Computed values

## Cr substituting for Se in free-standing monolayer 2H-WSe2
r²SCAN+rVV10 results
remark: not checked against measurements
formation energy when neutral (from bcc Cr and solid Se): 3.94 eV

## Ga substituting for W in free-standing monolayer 2H-WS2
r²SCAN+rVV10 results
remark: not checked against measurements
formation energy when neutral (from solid Ga and bcc W): 4.61 eV